tetragonal Ga<sub>4</sub>N<sub>3</sub>Bi (P-4m2)
functional: SevenNet-l3i5 (machine-learned potential)
E<sub>form</sub>: -0.13 eV per atom

MgZnO2 (P3m1), -1% uniaxial strain along [0001]
functional: PBE
volume per atom: 12.3 Å³/atom

monoclinic ordered Ge<sub>0.25</sub>Si<sub>0.75</sub>O<sub>2</sub> (C2/m), pressure: 6 GPa
functional: r2SCAN
directional harmonic mean hole mass ⟨1/m<sub>h</sub>*⟩⁻¹: 1.237 m0

cubic Fe<sub>4</sub>Co<sub>3</sub>Pd (Im-3m), ε_[111] = -1.5%, uniaxial
functional: LDA
computed electronic band gap: 0.00 eV